Calculated properties

Crystal; Symmetry; System; Functional; Average nearest-neighbor distance around Zr (CN = 2) [Å]; Average nearest-neighbor distance around Hf (CN = 2) [Å]
HfZrZnN; C2/m; 2 + 2 superlattice; DFT-r2SCAN; 2.248; 2.219